Formula  Space group  Functional  Elastic constant C12 [GPa]  Elastic constant C44 [GPa]  max. atomic spin moment m_s [μ_B]  Free-carrier plasma energy averaged over all directions [eV]  Bulk resistivity × MFP, directional mean [10⁻¹⁶ Ω m²]  ν_H
MoCu2Al  F-43m  DFT-PBEsol  154.1  75.81  0.704  3.869  9.253  0.393